First-principles data

Formula, Case, Theory, Remark, Quadrupole coupling C_Q of ⁶⁷Zn [MHz]
amorphous form of InGaZnO4, "Zn atom (bonded to 4 O; 3.95 Å from the defect) at an O vacancy holding one H (charge +1; as H on metal; the missing O was bonded to 2 Ga and 1 Zn; nearest metals Zn at 2.2 Å, Ga at 2.2 Å, Ga at 2.4 Å, Zn at 2.8 Å and Ga at 3.2 Å)", HSE06 on r²SCAN geometries, such values missed their lab check; a learned potential made the glass, -24.5